First-principles data

With TASK on r2SCAN geometries, we obtain for rutile GeO2 (P42/mnm) doped with Zr on 2.08% of the Ge sites (7.5×10²⁰ cm⁻³) (periodic array of neutral dopants, at the undoped r2SCAN lattice, no spin-orbit coupling) (remark: not checked against measurements) a mean energy of the third-lowest Zr d level in the conduction band (above the valence band edge) of 6.22 eV, a bottom of the third-lowest Zr d level in the conduction band (above the valence band edge) of 6.17 eV, a top of the third-lowest Zr d level in the conduction band (above the valence band edge) of 6.26 eV, a filling of the third-lowest Zr d level in the conduction band of 0.0 % and a share on Zr of the third-lowest Zr d level in the conduction band of 72 %.